We ran HSE06 hybrid DFT on a substitutional rhodium impurity at the indium site (Rh_In) in bixbyite In2O3 (charge +2, spin 1, on the In site with 6 O at a mean 2.18 Å, about Ci symmetry, nucleus: O with 4 In at 2.10 to 2.29 Å, 3.99 Å from the atom with the most spin, mean of 2 alike) and found that its isotropic ¹⁷O hyperfine constant A_iso is -2.69 MHz, its axial component of the ¹⁷O hyperfine tensor, (A∥ − A_iso)/2 is -1.55 MHz, its ¹⁷O NQCC is -1.61 MHz, its EFG asymmetry parameter η is 0.46, its Voronoi spin population of the atom is 0.030 electrons and its local s-channel spin population (PAW-sphere projection) is 0.001 electrons.
When an As vacancy near the pseudomorphic In0.5Al0.5As/In0.5Ga0.5As(001) interface (distance into In0.5Ga0.5As from interface 1: 3.7 Å, first coordination shell of 2 Ga and 2 In) is calculated with HSE06 hybrid DFT (remark: one site in one model; one charge is only metastable; not converged with the cell's size; this method missed its lab check), the E_t − E_v (+1/-1), In0.5Ga0.5As is 0.74 eV, the E_C − E_t (+1/-1, In0.5Ga0.5As) is -0.23 eV, the E_t − E_v (+1/-1), In0.5Al0.5As is 0.96 eV, the E_C − E_t (+1/-1, In0.5Al0.5As) is 0.37 eV, the E_t − E_v (0/-1), In0.5Ga0.5As is 0.70 eV and the E_C − E_t (0/-1, In0.5Ga0.5As) is -0.19 eV.
We ran r2SCAN meta-GGA on a substitutional cadmium impurity at the gold site (Cd_Au) in AuAl2 in #225 and found that its Cd Bader charge is -2.36 e, its local magnetic moment on Cd is 0 Bohr magnetons, its defect relaxation volume is 5.8 Å³ and its minimum Cd-Al distance is 2.69 Å.
When the reaction Si-H + H2 → Si-H + H2 of one molecule with one Si-H bond in silicon-rich amorphous SiN:H containing 13 at.% hydrogen (modeled as Si52N56H16) (for one typical 1.49 Å Si–H bond, with the attacked Si bonded to 1 H, 1 N and 2 Si, and the leaving H to 1 Si) is calculated with transition-state theory on r2SCAN+rVV10 (remark: not checked against measurements; the glass is a bond-switching model; other bonds change too; no tunnelling or back reaction), the log10 of the frequency factor in s⁻¹ at 900 °C, zero-point term included is 12.7.
We ran LAK on r2SCAN geometries on a Ga atom (bonded to 4 O; 2.08 Å from the defect) at an O vacancy (charge +2; the missing O was bonded to 1 In, 1 Ga and 1 Zn; nearest metals In at 2.1 Å, Ga at 2.1 Å, Zn at 2.4 Å, In at 3.2 Å and Ga at 3.3 Å) in amorphous In-Ga-Zn-O (In:Ga:Zn = 3:1:1) (remark: such values missed their lab check; a learned potential made the glass) and found that its NQCC C_Q for Ga-71 is 27.0 MHz.
We ran HSE06-D3(BJ)//r2SCAN+rVV10 with a ωB97M-V cluster correction on the reaction O-SiH2I* + N2O → O-SiHI(OH)* + N2 (oxidant's insertion; following O-H* + SiH2I2 → O-SiH2I* + HI; the grafted Si is bonded to one O of the surface) on α-cristobalite SiO2(101) at a hydroxyl coverage of 4.9 nm⁻² (one OH per silanol Si) (in-plane supercell area of 1.63 nm²) (remark: not checked against measurements) and found that its E(pre-reaction complex) − E(surface) − E(gas-phase reactant) is -0.30 eV, its final-state energy with the by-product desorbed, referenced to the isolated reactants is -4.73 eV, its reaction energy ΔE_r before product desorption, referenced to the separated reactants is -4.86 eV and its volatile by-product desorption energy is 0.13 eV.
When the gas-phase RuOF4···SiH2Cl2 adduct formed prior to ligand exchange to RuOClF3 and SiH2ClF (spin singlet) is calculated with ωB97M-V//ωB97X-D3(BJ) (remark: not checked against measurements), the H(298 K) − ΣH(free reactants, 298 K) is -12.6 kJ/mol.
When a Zn atom (bonded to 4 O; to 3 O without the defect; 3.43 Å from the defect) at an O vacancy (charge +2; the missing O was bonded to 1 Ga and 2 Zn; nearest metals Zn at 2.0 Å, Ga at 2.4 Å, Zn at 2.7 Å, Zn at 2.8 Å and Ga at 3.3 Å) in amorphous In-Ga-Zn-O (In:Ga:Zn = 2:1:3) is calculated with HSE06 on r2SCAN geometries (remark: such values missed their lab check; a learned potential made the glass; includes a lasting rearrangement of the glass), the ⁶⁷Zn quadrupolar coupling constant C_Q is 38.6 MHz.
When an O atom (neighbours In at 2.09 Å (which has 5 O), Zn at 2.15 Å (4 O), Zn at 2.16 Å (5 O), In at 2.26 Å (6 O)) in amorphous In-Ga-Zn oxide (In:Ga:Zn = 5:1:6) (defect-free, quenched sample 5) is calculated with HSE06 ΔSCF on r2SCAN geometries (remark: not checked against measurements; a learned potential made the glass), the ΔE_B(O 1s) with respect to the pristine-film O average is 0.06 eV.
We ran HSE06 hybrid DFT on a substitutional fluorine impurity (F_O) in low-density (5.24 g cm⁻³) amorphous InGaZnO4 (in place of an O atom that had two Ga neighbors at 1.81 and 1.86 Å and one Zn neighbor at 2.00 Å) (remark: a learned potential made the glass; not checked against measurements; one site in one model) and found that its Fermi level, counted upwards from the conduction band minimum, at which the ion takes two electrons and parts into a neutral O vacancy and a distant ion (charge +1) is 0.41 eV.
When the oxidative attack of ClO⁻ on the Si–Si bond of the SiH(OH)2–SiH3 cluster model of Si in water (3 extra explicit H2O, [etchant] = 1 M, multistep oxidation pathway) is calculated with ωB97M-V/SMD//B3LYP-D4 (remark: this method missed its lab check), the reactant-complex free energy at 25 °C, referenced to the free reactants is 12.8 kJ/mol, the Gibbs energy of activation Δ‡G for TS1 measured from the isolated reactants (formation of the Si-O bond, 25 °C) is 34.2 kJ/mol, the Gibbs free energy of the intermediate (adduct) relative to the separated reactants at 25 °C is 19.0 kJ/mol, the Gibbs energy of the second transition state relative to the separated reactants (Si-O forms, Si-Si breaks and O-Cl breaks, 25 °C) is 35.7 kJ/mol and the Gibbs energy ΔG of the post-reactive complex relative to the reactants at infinite separation (25 °C) is -523.5 kJ/mol.
We ran harmonic transition-state theory on RPBE//rev-vdW-DF2 on SiHCl3* → SiCl3* + H* on C-precovered, Si-terminated Mo3Si(110) (8.9 C/nm²) (in-plane cell area 1.35 nm²) (remark: the surface itself rearranges; may include a further rebuilding of the surface; the reactant is unbound in this method, so this means little) and found that its log10(k_1/s⁻¹), forward step, T = 200 °C is 5.8, its log10(k_1/s⁻¹), forward step, T = 300 °C is 6.9 and its log10(k_1/s⁻¹), forward step, T = 400 °C is 7.7.
We ran harmonic transition-state theory on rev-vdW-DF2 on *HCOOH → *COOH + *H on Mo(110) predosed with iodine to 5.3 atoms nm⁻² (in-plane cell area 1.12 nm²) (remark: this method missed its lab check on clean surfaces' barriers; the barrier may be too high, as the path starts above the reactants' lowest state; the layer rearranges into a higher form than its reference, and a lower one may exist) and found that its log10(k_1/s⁻¹), forward step, T = 200 °C is 10.7, its log10(k_1/s⁻¹), forward step, T = 300 °C is 11.2, its log10(k_1/s⁻¹), forward step, T = 400 °C is 11.6 and its log10 of the reverse rate constant in s⁻¹ at 300 °C, per site at unit coverages is 5.0.
When interstitial Mo in InAl3P4 in P-43m (an ordered alloy) is calculated with HSE06 hybrid DFT (remark: a lower state may be missing; a further charge may be stable; this method missed its lab check), the lower limit of the stable charge states is 0.00 e.
When a Si atom (in C5H14NSi; bonded to N and 3 C) of reacted SiMe3(NMe2) (split into C5H14NSi (on Ti) and H (on Ti)) on uncovered (0001) face of titanium (surface coverage 0.84 nm⁻²) is calculated with r2SCAN ΔSCF on r2SCAN+rVV10 geometries (remark: its lab check passed, but had no case like this; other products may be lower), the Si 2p3/2 binding energy (referenced to the Fermi level, calibrated to one measured line) is 101.37 eV.
When a vacancy of O next to interstitial H in ZrSiO4 in I41/amd (charge -2, spin 1/2, about C1 symmetry, nucleus: Zr with 1 H at 1.87 Å and 6 O at 2.23 to 2.66 Å, with the most spin) is calculated with r2SCAN on HSE06 geometries (remark: hardly checked against measurements for such a metal; much of the isotropic part may be the PAW potential's error; the isotropic part is numerically unsure by about 3 MHz; the orbital term is left out, and may be large; the isotropic part lacks core polarization; in a test radical the isotropic part was over 25% off the all-electron value), the a_iso(⁹¹Zr) is 52.2 MHz.
We ran r2SCAN ΔSCF on r2SCAN+rVV10 geometries on a C atom (bonded to 3 H and C; C-C 1.52 Å; one of 2 alike) of intact adsorbed tBuNH2 on p(2×2)-O/Ir(111) (0.25 ML, fcc hollow) (surface coverage 0.98 nm⁻²) (remark: its lab check passed, but had no case like this) and found that its C 1s binding energy (referenced to the Fermi level, calibrated to one measured line) is 284.28 eV.
We ran r2SCAN meta-GGA on the recoil ejection of Hf from the surface of monoclinic HfO2(-111), starting from the bare surface, with 2 Cl put in place of O at 3.1 per nm² (Hf given momentum along the outward surface normal, 4 Hf-O and 2 Hf-Cl bonds to the rest of the surface, Δz = 2.33 Å below the highest atom, 1.31 nm² cell, 0 K) and found that its pre-kick mean Hf-O bond length to the surface is 2.03 Å, its pre-kick mean Hf-Cl bond length to the surface is 2.63 Å, its net Bader charge of the kicked hafnium atom prior to recoil is 2.54 e, its average QTAIM charge of the Cl atoms directly bonded to it before the impulse is -0.68 e and its average QTAIM charge of the O atoms directly bonded to it before the impulse is -1.29 e.
We ran PBEsol on HSE06 geometries on C on O's site next to Si on Al's site in α-Al2O3 in R-3c (charge +1, spin 1, about C1 symmetry, nucleus: Al with 5 O at 1.83 to 2.03 Å and 1 C at 2.14 Å, 2.14 Å from the atom with the most spin) (remark: the isotropic part lacks core polarization) and found that its isotropic ²⁷Al HFCC is 19.1 MHz and its ²⁷Al anisotropic hyperfine constant b (A∥ = a + 2b) is 3.91 MHz.
We ran RPBE on one adsorbed N atom on an Pt(100) substrate (remark: the same calculation in r2SCAN+rVV10 missed its lab check on barriers) and found that its minimum activation energy for surface diffusion by hopping is 0.271 eV.
When a C atom (bonded to 1 C at 1.34 Å and 3 Si at 1.96 to 1.99 Å; bonded to the added C; 0.2 Å into the 4H-SiC from the interface) at interstitial C (charge +1; spin moment 1 μB; 1.1 Å into the amorphous SiO2 from the interface) in a stack of SiO2 on 4H-SiC(1-100) is calculated with HSE06 ΔSCF (remark: atoms' shifts narrowly missed their lab check; one small model of the interface; the mean of any spin-split line; includes a wider rearrangement of the stack; atoms move off their sites), the C 1s BE shift (reference: mean peak position inside defect-free 4H-SiC) is 2.84 eV.
We ran HISS on an O vacancy near the interface of monoclinic HfO2(001) on amorphous SiO2 (6.0 Å into the amorphous SiO2 from interface 1, total charge 0, reaction: Si-Si + HF → Si-F + H-Si) (remark: one path at one site in one model; not checked against measurements) and found that its forward energy barrier is 2.00 eV, its reverse barrier is 3.10 eV and its reaction energy is -1.10 eV.
We ran r2SCAN meta-GGA on an O atom (bonded to 4 Zn; 3.26 Å from the defect) at an O vacancy (charge 0; the missing O was bonded to 1 In and 3 Zn; nearest metals Zn at 1.3 Å, Zn at 1.5 Å, Zn at 2.1 Å, In at 2.6 Å and In at 3.4 Å) in amorphous In-Zn oxide (In:Zn = 1:5) (remark: such values missed their lab check; a learned potential made the glass; includes a lasting rearrangement of the glass; the sign means little, as η is near 1) and found that its ¹⁷O quadrupole coupling constant (C_Q) is 1.90 MHz and its EFG asymmetry parameter η is 0.98.
When cleavage along the (0001) plane of SiC in #186 (w-structure, fracture between planes separated by 1.90 Å, exposing Si on one side and C on the opposite side) is calculated with r2SCAN meta-GGA, the cleavage stress σ at an opening of 1.05 Å (unrelaxed) is 45.9 GPa, the cleavage stress σ at an opening of 1.4 Å (unrelaxed) is 24.8 GPa, the cleavage stress σ at an opening of 1.9 Å (unrelaxed) is 9.07 GPa, the cleavage stress σ at an opening of 2.6 Å (unrelaxed) is 2.77 GPa and the cleavage stress σ at an opening of 3.6 Å (unrelaxed) is 0.58 GPa.